First-principles data

With r2SCAN meta-GGA, we obtain for a Zn atom (neighbours O at 1.98, 2.00, 2.17 and 2.18 Å; H at 1.67 Å; nearest metal Zn at 2.64 Å; 1.67 Å from the defect) at an O vacancy with one H 2.6 Å away (charge -1; as H on metal; the missing O was bonded to 3 In and 1 Zn; the metals nearest to the vacant site are In at 1.8 Å, Zn at 2.3 Å, In at 2.3 Å, In at 2.6 Å and Zn at 2.8 Å) in amorphous In-Ga-Zn oxide (In:Ga:Zn = 2:1:3) (remark: such values missed their lab check; a learned potential made the glass; it may ionize in a larger cell; metals trap two of the electrons, and in HSE06 such forms are almost never as stable as charge +1) a nuclear quadrupole coupling constant C_Q of ⁶⁷Zn of 11.6 MHz and an asymmetry ηQ of the quadrupole coupling tensor of 0.30.
With rev-vdW-DF2, we obtain for the reaction SiH(CH3)3* → SiH(CH3)2* + CH3* on Mo(110) precovered with 10.7 Si per nm² (1.12 nm² cell) a Si-C bond length in the transition state (breaking bond) of 2.44 Å, a magnitude of the imaginary frequency at the transition state in the rigid-slab approximation of 116 1/cm, a q_ads(TS), net Bader charge of -0.03 e and an E_ZPE(TS) − E_ZPE(IS) of -0.05 eV.
With r2SCAN+rVV10, we obtain for polar orthorhombic (Pca21) Hf0.5Zr0.5O2 with Pr on 18.8% of the cation sites and compensating vacancies on 4.69% of the O sites (stress-free, one quasi-random Hf13Zr13Pr6O61 cell) (remark: not checked against measurements; the polar phase is strongly distorted) an average high-frequency dielectric constant ε∞ of 4.75.
Calculations on a vanadium-for-titanium substitution in anatase TiO2 (net spin 0 μB at charge +1 and 1 μB at charge 0) with DD-r2SCAN (remark: the carrier changes its orbital on the way; the host also self-traps holes; such barriers missed their lab check, and real ones can be far lower) yield a classical activation energy for hole capture at charge 0, from the CC diagram of 0.76 eV and a Marcus barrier height for hole trapping at the defect with charge 0 of 0.34 eV.
With TASK, we obtain for S at the O site near the interface of a-HfO2 on ML WS2 (1.3 Å into the amorphous HfO2 from interface 1, at a site bonded to 3 Hf) (remark: one site in one model; includes a wider rearrangement of the stack; the same calculation in HSE06 missed its lab check) a spacing of the (q/q−1) and (q+1/q) charge transition levels, U_eff = ε(q/q−1) − ε(q+1/q), at q = +1 of -0.50 eV.
With r2SCAN+rVV10, we obtain for Si/WC(0001) (W-terminated, clean), single adatom (remark: this method missed its lab check on barriers) an adatom migration barrier for hopping in the most favourable direction of 0.381 eV.
Calculations on a C atom (in C2H6In; bonded to 3 H and In; C-In 2.14 Å) of the adsorbed product of the step O-H* + InMe3 → O-InMe2* + CH4 on amorphous Al2O3 with a surface OH density of 7.2 nm⁻² (coverage 0.90 per nm²) with HSE06 ΔSCF on r2SCAN+rVV10 geometries (remark: its lab check passed, but had no case like this; one small patch, and a learned potential made the glass; the surface is metastable, as it has a lower form; the product may have lower forms) yield a binding energy Eb of the carbon 1s level with respect to the vacuum level of the surface without adsorbates (calibrated to one measured line) of 288.87 eV.
With DFT (PBEsol), we obtain for a tungsten-for-gallium substitution in zinc-blende GaSb in F-43m (charge +1, 2 unpaired electrons) (remark: the host's gap nearly or wholly closes in this functional) a direction-independent on-site spring constant k of tungsten of 14.6 eV/Å².
With r2SCAN+rVV10, we obtain for the reaction O-Hf(NEtMe)3* + AcOH → O-Hf(NEtMe)2(OAc)* + HNEtMe (co-reactant's ligand exchange; following O-H* + Hf(NEtMe)4 → O-Hf(NEtMe)3* + HNEtMe; the grafted Hf is bonded to one O and one OH of the surface) on hydroxylated (101) surface of α-cristobalite SiO2, 4.9 OH nm⁻², all single silanols (1.63 nm² cell) (remark: this method missed its lab check on barriers; a higher saddle may lie on the way; a lower path may exist; the saddle may be that of another motion) an Ea (relative to the adsorbed state) of 0.77 eV.
With HSE06 on r2SCAN+rVV10 geometries, we obtain for rock salt Zn0.67Mg0.33O with Al on 4.17% of the cation sites and compensating vacancies on 2.08% of the cation sites (stress-free, one quasi-random Zn29Mg16Al2O48 cell) (remark: this method missed its lab check) a calculated energy band gap (counting any defect levels) of 3.68 eV.
With BEEF-vdW on rescaled rev-vdW-DF2 geometries, we obtain for H/Al3Ti(110) with Al termination, H present as an atomic layer (10.0 H atoms/nm²) (remark: the same calculation in rev-vdW-DF2 missed its lab check on pure metals) a mean E_ads(H) per atom, ref. ½ H2(g), exothermic < 0 of 0.02 eV.
With HSE06 (partly with r2SCAN force constants) + T-matrix and Boltzmann transport, we obtain for a chromium-for-zinc substitution in wurtzite ZnO (charge +1, 3 unpaired electrons, no free-carrier scattering, 1e20 defects/cm³) (remark: the same calculation in r2SCAN missed its lab check on dopants that give free carriers; the defect's scattering is probably a little low; leaves out scattering by the defect's spin or reorientation; the longest shear waves are probably too slow) an average defect scattering rate of 0.5 THz phonons from the force-constant difference alone of 0.095 ns⁻¹ and an average defect scattering rate of 1 THz phonons from the force-constant difference alone of 1.5 ns⁻¹.